Calculated properties

When Sr2CdTeO6(010) surface [C2/m] (11.5 Å film) is calculated with SevenNet-0+D3(BJ) (machine-learned potential), the surface energy is 1.11 J/m².
We ran r²SCAN+D3(BJ) on Sc6ZnCd4Si [Amm2] and found that its computed band gap is 0.00 eV.
We ran HSE06 hybrid DFT on the (11-20) surface of BaTlAs [P3m1] (9.2 Å film) and found that its electron affinity is 2.50 eV.
We ran HSE06+D3(BJ) on a neutral vacant S site (Va_S) (site 2 of 5) in Zr2Sn2PtS10 [P-3m1] (45-atom cell) and found that its computed widest gap near the Fermi level is 0.432 eV and its computed gap between filled and empty levels is 0.432 eV.
When a (001) slab of CoCr2Te4 (about 12 Å thick (on the ordered crystal's own axes), with Se for the outermost Te) is calculated with HSE06 hybrid DFT, the computed band gap is 0.00 eV.
When substitutional Ta on the Ga site (Ta_Ga) in B1 GaN (1 in 27) is calculated with r2SCAN meta-GGA, the lattice constant a is 4.250 Å, the mean distance from the doped site to its 6 nearest neighbours is 2.114 Å and the change in volume per atom is 2.341 %.
We ran r²SCAN+SOC on Zn substituting for Pt in Pt2Si [I4/mmm] (12.5% Zn) and found that its density of states within about 0.4 eV of the Fermi level is 0.323 states/eV per atom.
We ran DFT (PBEsol) on hexagonal Ni3Sn(0001) surface (6.3 Å film) and found that its work function is 4.81 eV.
When MnNi3Ga2 [P-3m1] is calculated with PBEsol+DMFT, the largest lasting moment of a d shell in the paramagnet is 3.496 μB and the largest instantaneous moment of a d shell is 3.656 μB.
We ran r2SCAN meta-GGA on TlCdBr3(001) surface [Pnma] (15.2 Å film) and found that its ionization potential is 6.49 eV.
When ScRu2Bi(110) surface [Fm-3m] (9.1 Å film) is calculated with HSE12s+SOC (remark: doubtful), the density of states within about 0.2 eV of the Fermi level is 0.285 states/eV per atom.
We ran PBEsol+DMFT on HfCo2BSi [I4mm] and found that its largest lasting moment of a d shell in the paramagnet is 0.112 μB, its largest instantaneous moment of a d shell is 1.389 μB and its mass enhancement of the quasiparticles is 1.196.
We ran PET-OMAD-S (machine-learned potential) on ZrVSb [I4/mmm] and found that its energy of formation is -0.49 eV per atom.
When Cd2Hg2Zn3Te7 [Cm] is calculated with r2SCAN meta-GGA, the lattice constant a is 7.796 Å, the lattice constant b is 4.501 Å and the lattice constant c is 25.98 Å.
We ran DFT (PBEsol) on AgInS2(100) surface [Pmn2_1] (6.2 Å film) and found that its electron affinity is 4.47 eV.
When La6In2GaGe [F222] is calculated with OFR2, the density of states within about 0.4 eV of the Fermi level is 0.881 states/eV per atom.
When GdGaO3 [C2/m] is calculated with DFT (PBEsol), the mean distance from Ga to its 4 nearest neighbours is 1.950 Å and the mean distance from Gd to its 4 nearest neighbours is 2.265 Å.
When Ag4Al5(100) surface [P-1] (8.1 Å film) is calculated with MS-B86bl (remark: doubtful), the density of states within about 0.2 eV of the Fermi level is 0.398 states/eV per atom.
When Pt3Au(110) surface [Pmmm] (4.6 Å film) is calculated with r²SCAN+SOC, the surface energy is 1.50 J/m².
We ran PBEsol+DMFT on substitutional As on the S site (As_S) (next to 1 Mg and 3 Mn) in Mg2CrMn3S8 [R-3m] (1 in 16) and found that its largest lasting moment of a d shell in the paramagnet is 4.013 μB and its largest instantaneous moment of a d shell is 4.126 μB.
When CuIn3(110) surface [P2_1/m] (7.1 Å film) is calculated with DFT-LDA (remark: doubtful), the density of states within about 0.2 eV of the Fermi level is 0.390 states/eV per atom.
When substitutional vanadium on the Cu site in Cu2ZnSnS4 [I-42m] (1 in 8) is calculated with r2SCAN meta-GGA, the lattice constant a is 5.462 Å, the lattice constant c is 10.85 Å, the mean distance from the doped site to its 4 nearest neighbours is 2.363 Å and the change in volume per atom is 2.070 %.
When As on a lattice site (As_Nb) in bcc Nb (6.25% As) is calculated with HSE06 hybrid DFT, the density of states within about 0.4 eV of the Fermi level is 0.931 states/eV per atom.
We ran HSE12 on the (100) surface of YTaAl [P4/nmm] (8.1 Å film) and found that its density of states within about 0.2 eV of the Fermi level is 0.647 states/eV per atom.